Calculated properties

Compound & System & Functional & Remark & EB(Zn 2p3/2) (adsorbate-free surface E_vac = 0, calibrated to one experimental line) [eV] \\
\hline
InGaZnO₄ (amorphous, bare surface) & surface Zn atom (bonded to 3 O, and to C of the adsorbate; 1.7 Å below the adsorbate-free surface's top heavy atom) beside intact adsorbed Pt(MeCp)Me3, coverage 0.86 × 10¹⁴ cm⁻² & HSE06 ΔSCF on r2SCAN+rVV10 geometries & its lab check passed, but had no case like this; one small patch, and a learned potential made the glass; its calibration, in a metal, may not carry over & 1027.54 \\
bare wurtzite ZnO(10-10) & surface Zn atom (bonded to 2 O, and to 2 Cl of the adsorbate; 0.2 Å above the adsorbate-free surface's top heavy atom) beside the adsorbed product of the step MoO2Cl* → MoO2* + Cl* (earlier: MoO2Cl2 dissociates at its bond to Cl), coverage 0.75 per nm² & PBEsol ΔSCF on r2SCAN+rVV10 geometries & its lab check passed, but had no case like this; its calibration, in a metal, may not carry over; the product may have lower forms & 1027.01 \\